First-principles data

Crystal, Symmetry, Case, Theory, Remark, Result
orthorhombic HfWTi₂O₈, Cmmm, -1% [100] uniaxial strain, r2SCAN meta-GGA, -, lattice constant a 6.541 Å; unit-cell edge length b 6.665 Å; c-axis lattice parameter 6.123 Å; theoretical density 7.292 g/cm3; average nearest-neighbor distance 1.976 Å; shortest O–neighbor distance in the first coordination shell 1.960 Å
tetragonal Ba₂TiSnO₆, P4/mmm, 12 GPa, r2SCAN meta-GGA, doubtful, effective mass of electrons 0.70 m_0
ZrPtS2Se2, -, sheet, HSE03, -, calculated Eg 0.95 eV
cubic Cd₃Sb₂, Pn3̄m, -, PET-OMat-S (machine-learned potential), -, V/N 32.3 Å³ per atom
trigonal In₄Al₂P₃Sb₃, P3m1, +2.25% [0001] uniaxial strain, MACE-MPA-0 (machine-learned potential), -, E(ε) − E(0) 3.272 meV atom⁻¹; axial stress under uniaxial loading (tensile positive) 1.575 GPa
cubic ZrGa₁₂, Fm3̄m, -, PET-OMat-S (machine-learned potential), -, softest optical mode frequency at q = 0 (negative if unstable) -83.27 1/cm
Al4AsP3, P-43m, +1.5% biaxial strain in the (111) plane, DFT (PBEsol), -, lattice constant a 5.567 Å; theoretical density 2.655 g/cm3; average nearest-neighbor distance 2.392 Å; shortest As–neighbor distance in the first coordination shell 2.437 Å; longest As bond length in the first coordination shell 2.457 Å; εzz (z normal to the (111) plane) -0.827 %
cubic RbCsPtI₆, F4̄3m, -, DFT (PBEsol), -, theoretical density 5.534 g/cm3; average nearest-neighbor distance 2.961 Å; lattice constant a 11.21 Å; average nearest-neighbor distance at the 12-coordinate Cs site 3.967 Å